DFT results

rhombohedral AlW6O15F6 (No. 148) by r2SCAN -> contrast of the reflectance between polarisations at 555 nm 18 points
cubic Sr4Bi3Br (No. 221) by r2SCAN+rVV10 -> contrast of the reflectance between polarisations at 555 nm 0 points